When layered hexagonal (held flat) Al0.75Sc0.25N with C on 2.08% of the anion sites and O on 2.08% of the anion sites (stress-free, one quasi-random Al36Sc12CN46O cell) is calculated with r²SCAN+rVV10 (remark: not checked against measurements), the energy relative to the wurtzite-type (B4) structure is 112.8 meV per formula unit.